Simulation summary

gas-phase dissociative electron attachment e⁻ + HfCl3(StBu) → HfCl2(StBu)⁻ + Cl
functional: ωB97M-V//ωB97X-D3(BJ)
remark: not checked against measurements; a ground state's spin is unsure; spin-contaminated
thermochemical threshold energy at 0 K: 4.21 eV

the gas-phase dissociative ionization e⁻ + dmamp → CH2NMe2⁺ + Me2CO + 2 e⁻, parent molecule: 1-dimethylamino-2-methyl-2-propoxyl radical
functional: CCSD(T)//ωB97X-D3(BJ)
remark: not checked against measurements
thermochemical threshold energy at 0 K: 5.18 eV

ReF<sub>2</sub> + F⁻ channel of DEA to gaseous ReF<sub>3</sub>
functional: CCSD(T)//ωB97X-D3(BJ)
remark: not checked against measurements
thermochemical threshold energy at 0 K: 1.15 eV

gas-phase ion-pair formation e⁻ + SeH(OtBu) → SeH⁻ + OtBu⁺ (rearranged) + e⁻
functional: ωB97M-V//ωB97X-D3(BJ)
remark: not checked against measurements
thermochemical threshold energy at 0 K: 5.91 eV